Computed values

TiCpCl adsorbed on Al-terminated γ-TiAl(110) | optB88-vdW//rev-vdW-DF2 (remark: the same calculation in rev-vdW-DF2 missed its lab check) | formation energy referenced to solid Ti and gas-phase CH4, HCl and H2 2.11 eV
nitrogen substituting for oxygen in amorphous indium zinc oxide with In:Zn = 2:1, 3-fold O site, pre-defect bonds to In of 2.09/2.09/2.12 Å | DD-PBE0 (remark: a learned potential made the glass; not checked against measurements, and a related check on crystals missed; one site in one model; includes a lasting rearrangement of the glass) | (-/+) CTL below the CBM 0.23 eV | (-/+) CTL above the VBM 2.26 eV
amorphous SiO2 with 4.1×10¹⁴ OH/cm², reaction O-H* + Hf(OtBu)4 → O-Hf(OtBu)3* + tBuOH (Hf(OtBu)4 = tetrakis(tert-butoxo)hafnium) at a full inhibitor layer of trimethoxy(propyl)silane (bound by Si(nPr)(OMe)3 + H* → SiC5H13O2* + CH4O; 2.8 per nm²), at a gas pressure of 10 Pa, in a 1.45 nm² simulation cell | transition-state theory on optB88-vdW//r2SCAN+rVV10 (remark: not checked against measurements; from a constrained structure, not a true saddle; one patch of a glass that a learned potential made; the slab has a lower form; with estimated vibrations) | activation energy of the reaction from the adsorbed state, from the local Arrhenius slope at 250 °C 4.77 eV | log10 of the forward rate constant from the adsorbed state (s⁻¹) at 250 °C -37.3 | log10 of the reaction probability at 250 °C -47.1
otherwise clean Si(001)-2×1, reaction GeH3* → GeH2* + H* (decomposition of an adsorbed fragment; the group's H moves to a surface Si atom that is three or more bonds from its site, and its Ge atom bonds to a surface Si atom that is two bonds from its site) at the two atoms of one dimer (Si-GeH3 and Si-H), 2.36 nm² cell | r2SCAN+rVV10 (remark: the path was followed in a higher electronic state) | bond distance of the new H-Si bond in the product state 1.49 Å | bond distance of the new Ge-Si bond in the product state 2.46 Å
amorphous Ga-Zn oxide (Ga:Zn = 1:5), Zn atom (bonded to 4 O; 2.89 Å from the defect) at an O vacancy (charge +2; the missing O was bonded to 4 Zn; nearest metals Zn at 2.1 Å, Zn at 2.3 Å, Zn at 2.3 Å, Zn at 2.4 Å and Zn at 2.9 Å) | LAK on r2SCAN geometries (remark: such values missed their lab check; a learned potential made the glass) | zinc-67 quadrupolar coupling C_Q -20.6 MHz
polar orthorhombic (Pca21) ZrO2 with Ba on 3.12% of the cation sites and Nb on 6.25% of the cation sites, no applied stress, one SQS realization with cell contents Zr29Nb2BaO64 | r2SCAN+rVV10 | Nb effective coordination number 6.5 | mean bond length of niobium atoms 2.049 Å | Zr effective coordination number 6.6 | mean bond length of zirconium atoms 2.146 Å | Ba effective coordination number 7.0 | mean bond length of barium atoms 2.496 Å
amorphous RuO2 film on Ru(0001) bearing 3.8 OH/nm² (model of the native oxide on Ru), reaction Ru(tmm)(CO)3 → C7H5O3Ru* + H* (by C-H scission; Ru(tmm)(CO)3 = tricarbonyl(trimethylenemethane)ruthenium), surface cell area 1.57 nm² | optB88-vdW//r2SCAN+rVV10 (remark: r2SCAN+rVV10 missed its lab check on barriers; its electronic state is in doubt; one patch of a glass that a learned potential made) | E_TS relative to the separated reactants 0.47 eV
reaction MoI* + H* → Mo* + HI* on Mo/N-terminated β-Mo2N(001) | RPBE//rev-vdW-DF2 (remark: only an estimate, as no saddle converged) | E_TS − E_IS, with the reactants adsorbed separately as the initial state 2.20 eV
MeSH adsorbed on fluorinated monoclinic HfO2(-111), with 18.3 F per nm², not dissociated, surface concentration 0.76E14 cm-2 | RPBE-D3//r2SCAN+rVV10 (remark: not checked against measurements; the surface is metastable, as it has a lower form; a bond of the surface opens) | adsorption energy E_ads (negative = exothermic) -0.60 eV
the reaction SiBr2CH3* → CH3* + SiBr2* on Mo(110) | harmonic transition-state theory on RPBE//rev-vdW-DF2 (remark: the path may rise further; only an estimate, as no saddle converged; further bonds break past the saddle) | 200 °C forward rate constant, log10(k/s⁻¹) 9.4 | 300 °C forward rate constant, log10(k/s⁻¹) 9.9 | 400 °C forward rate constant, log10(k/s⁻¹) 10.3 | 300 °C reverse rate constant per site at unit coverages, log10(k/s⁻¹) -2.3
β-silicon nitride, Ir_i center, μ_tot(q = -2) = 1 μB, μ_tot(q = -3) = 0 μB, q = -3 in a metastable atomic configuration | r2SCAN meta-GGA (remark: one charge is never the lowest (negative U); this method missed its lab check) | (3-/2-) CTL above the VBM 3.69 eV | (3-/2-) CTL below the CBM 1.30 eV
Heusler Cu2ZrIn, r2SCAN-relaxed structure | r2SCAN with spin–orbit coupling + Boltzmann transport with a constant relaxation time (remark: the same calculation in r2SCAN missed its lab check on Hall coefficients for a constant mean free path) | ordinary Hall effect (OHE) coefficient at 295 K (weak field, negative for electrons) -2.42 ×10⁻¹⁰ m³/C
the gas-phase reaction Ir(iPr-amd)(cod) + NH3 → Ir(NH2)(cod) + HiPr-amd, cod: 1,5-cyclooctadiene, iPr-amd: N,N'-diisopropylacetamidinato | transition-state theory on r2SCAN-D4//PBE0-D3(BJ) (remark: not checked against measurements; the saddle lies below the separated products; a species has a lower, rearranged form; the barrier from the reactants' complex may be much higher) | lg(k′/s⁻¹) at 200 °C and 100 Pa coreactant partial pressure, pseudo-first-order -6.1 | lg(k′/s⁻¹) at 300 °C and 100 Pa coreactant partial pressure, pseudo-first-order -3.2 | lg(k′/s⁻¹) at 400 °C and 100 Pa coreactant partial pressure, pseudo-first-order -1.2
iron (Im-3m), under uniaxial tension along [100], all other stress components relaxed | r2SCAN meta-GGA (remark: the same calculation in PBEsol missed its lab check; functionals differ widely for this metal) | ideal tensile strength (ITS, first local maximum in true stress) 8.95 GPa
an extra Zn atom in amorphous ZrO2, mean over cells' lowest sites | PBEsol on r2SCAN geometries (remark: not checked against measurements; a learned potential made the glass; charge or spin leaves the guest in some cells; a charge between them is left out, as it didn't stay on the guest) | (0/2+) CTL above the VBM 2.97 eV
lithium tantalate (R3c), LiNbO3-type, equibiaxial tensile strain in the (10-10) plane, relaxed along the plane normal | RPBE | in-plane Cauchy stress (σ_1 + σ_2)/2 under 0.8% biaxial strain 1.91 GPa | in-plane Cauchy stress (σ_1 + σ_2)/2 under 2% biaxial strain 4.43 GPa | in-plane Cauchy stress (σ_1 + σ_2)/2 under 4% biaxial strain 7.13 GPa | in-plane Cauchy stress (σ_1 + σ_2)/2 under 5% biaxial strain 7.66 GPa
isolated system of one neutral helium atom and one neutral iodine atom, lowest-lying state found, measured from the free-atom dissociation limit | scalar-relativistic PBE0 (remark: not checked against measurements) | two-body interaction energy at 1.4 Å separation 6.318 eV | two-body interaction energy at 1.5 Å separation 4.549 eV | two-body interaction energy at 1.6 Å separation 3.285 eV | two-body interaction energy at 1.8 Å separation 1.713 eV | two-body interaction energy at 2 Å separation 0.885 eV | two-body interaction energy at 2.2 Å separation 0.450 eV
Al1 Ir1 (Pm-3m), unsupported (111) film with a thickness of 3.03 nm, made, thickness 35 atomic layers, two Al-terminated surfaces, T = 300 K, I ∥ [1-21] | PBEsol on rescaled r2SCAN geometries (remark: not checked against measurements) | Sharvin conductance per unit width 11.8 G₀/nm | specific ballistic conductance G_b/A 0.304 ×10¹⁵ S/m² | ballistic conductance per unit area normalised by its bulk value 0.932 | relative conductivity σ/σ_bulk (constant-τ approximation, same τ for both) 0.763
clean W(110) surface, reaction Hf(NEtMe)4 → C12H31HfN4* + H* (by C-H scission; Hf(NEtMe)4 = tetrakis(ethylmethylamido)hafnium) at a full inhibitor layer of pyridine (bound by pyridine → C5H4N* + ½ H2; 4.7 per nm²), less one molecule per cell,, surface cell area 1.48 nm² | r2SCAN+rVV10 (remark: not checked against measurements; the inhibitors move aside, over an unknown barrier) | E_TS relative to the separated reactants 0.43 eV | transition-state energy relative to the adsorbed state 1.57 eV | ΔE_TS, inhibited minus uninhibited surface, each at its best site 3.84 eV | ΔE_r for forming the adsorbed products from the non-interacting reactants -0.68 eV
gas-phase DEA pathway of Fe(PF3)3 with Fe(PF3)2⁻ as the ionic fragment and PF3 as the neutral fragment | r2SCAN-D4//ωB97X-D3(BJ) (remark: not checked against measurements) | thermodynamic threshold energy at 0 K 0.08 eV
amorphous gallium-zinc oxide (1:1 Ga:Zn), O atom (bonded to 1 Ga and 3 Zn; 2.70 Å from the defect) at an O vacancy (charge 0; the missing O was bonded to 2 Ga and 2 Zn; nearest metals Ga at 1.4 Å, Ga at 1.6 Å, Zn at 2.3 Å, Zn at 2.8 Å and Zn at 2.9 Å) | r2SCAN meta-GGA (remark: not checked against measurements; a learned potential made the glass; with the core hole its sign may differ) | O 1s binding energy shift without final-state effects, relative to the O average in the defect-free film 0.95 eV | O 1s binding energy shift without final-state effects, relative to the same atom in the absence of the defect 0.14 eV
[CH3CH2SH···SiH(OSiH3)3]‡ transition state on the gas-phase pathway to H2 + Si(OSiH3)3(SCH2CH3), singlet path; second reactant: a molecular model of a hydride; surface modeled: silica | ωB97X-D3(BJ) | magnitude of the imaginary wavenumber 1298 cm⁻¹ | additional inter-reactant H–Si bond distance 1.92 Å | Mayer bond order of the additional H–Si bond between the two reactants 0.14 | Hirshfeld charge of the first reactant fragment 0.19 e
sinoite (disilicon dinitride oxide), K_Si center, using elemental reference phases for the atomic chemical potentials | rev-vdW-DF2 with HSE06 band edges (remark: not converged with the cell's size; not checked against measurements) | formation energy ΔE_f with the Fermi level at the center of the bandgap 7.70 eV | equilibrium charge state for a mid-gap Fermi level -2 e
Ti(CH3)Cl3 adsorbed on Si/Ti-terminated C54-TiSi2(131) (axes a < b < c) | rev-vdW-DF2 (remark: some starts fell apart, so it may be short-lived) | smallest bond length between Ti of the adsorbate and Si of the surface 2.59 Å | nearest-neighbor distance from adsorbate Ti to surface Ti 2.87 Å | smallest bond length between C of the adsorbate and Ti of the surface 2.37 Å | smallest bond length between Cl of the adsorbate and Ti of the surface 2.36 Å | Ti–C bond distance in the adsorbate 2.28 Å | longest C-H bond length in the adsorbate 1.12 Å
isolated Cu adatom on Co(0001) whose top layer contains Ti at a fraction of 1/4 | RPBE (remark: not checked against measurements; the added element's arrangement is assumed) | adatom migration barrier for hopping in the most favorable direction 0.445 eV
4H-silicon carbide, La_C center, 4H polytype, hexagonal C site, charge state -1, La relaxed off-center, free-carrier scattering neglected, defect concentration 1×10²⁰ cm⁻³ | PBEsol (partly with r2SCAN force constants) + T-matrix and Boltzmann transport (remark: the same calculation in r2SCAN missed its lab check on dopants that give free carriers; the defect's scattering is probably a little low; from a small supercell, whose images affect the defect strongly) | average defect scattering rate of 2 THz phonons from the force-constant difference alone 0.61 ns⁻¹ | average defect scattering rate of 3 THz phonons from the force-constant difference alone 3.9 ns⁻¹ | average defect scattering rate of 4 THz phonons from the force-constant difference alone 17 ns⁻¹ | average defect scattering rate of 6 THz phonons from the force-constant difference alone 190 ns⁻¹ | average defect scattering rate of 8 THz phonons from the force-constant difference alone 240 ns⁻¹ | average defect scattering rate of 12 THz phonons from the force-constant difference alone 180 ns⁻¹
SiOC(CF3)(CHC(CF3)(O)) on Ru(0001) | rev-vdW-DF2 | adsorbate net charge from Bader charge analysis -0.51 e | ΔWF on adsorption, 1.59 nm² per adsorbate 0.18 eV | upper end of the adsorbate's harmonic vibrational spectrum 3044 cm⁻¹
free-standing monolayer 1H-WS2 with two S vacancies, one in each face and as close as they can be, periodic sheet model, 79 atoms per supercell | r2SCAN+rVV10 | HOMO energy relative to the vacuum level -5.91 eV | E_LUMO vs. vacuum -4.51 eV
IGZO (P2/m), N_O–W_In center, Ga and Zn ordered in rows, charge +2, on the In site with 6 O at 2.17 to 2.23 Å and the O site with 1 Ga at 1.94 Å and 3 In at 2.21 to 2.23 Å, atom: N with 1 W at 1.80 Å, 1 Ga at 2.05 Å and 2 In at 2.41 to 2.42 Å, part of the defect | r2SCAN meta-GGA | ground-state q_Bader(N) -1.36 e
gaseous SnMe2(tBu), name: (tert-butyl)dimethyltin | ωB97X-D3(BJ) | ZPVE 5.255 eV
3-atom titanium nucleus on the graphene surface, most stable structure that is 3D or stands on the surface | r2SCAN+rVV10 | minimum Ti–Ti distance within the cluster 2.44 Å | nearest-neighbour distance to surface C 2.30 Å | cluster charge by Bader (QTAIM) partitioning 1.50 e | net spin magnetization of the cluster by Hirshfeld partitioning 4.6 μB | cluster adhesion energy referenced to the unrelaxed gas-phase cluster in its supported shape (positive means bound) 3.44 eV
gas-phase dissociative ionization e⁻ + nPrCHO → nPr⁺ (rearranged) + HCO + 2 e⁻, parent molecule: butanal | CCSD(T)//ωB97X-D3(BJ) | thermodynamic threshold energy at 0 K 10.81 eV